First-principles data

r²SCAN with half a core hole gives an O atom (neighbours Ga at 1.81 Å (which has 4 O), Zn at 1.92 Å (4 O), In at 2.17 Å (4 O); 3.32 Å from the defect) at an O vacancy (charge 0; the missing O was bonded to 2 In and 1 Ga; nearest metals In at 1.5 Å, Ga at 1.7 Å, In at 2.5 Å, Zn at 3.2 Å and In at 3.5 Å) in amorphous InGaZnO4 of low density (5.53 g/cm³) (1 eV broadening, energy scale calibrated to ZnO's measured peak) (remark: such values missed their lab check; a learned potential made the glass) an onset of the O K-edge absorption (where the cross-section reaches 0.25 Mb) of 532.13 eV, a centroid of the O K-edge absorption (over 528 to 548 eV) of 539.09 eV, a peak energy of the O K-edge absorption (1st of 5 peaks) of 534.4 eV, a peak energy of the O K-edge absorption (2nd of 5 peaks) of 535.9 eV, a peak energy of the O K-edge absorption (3rd of 5 peaks) of 538.1 eV and a peak energy of the O K-edge absorption (4th of 5 peaks) of 542.6 eV.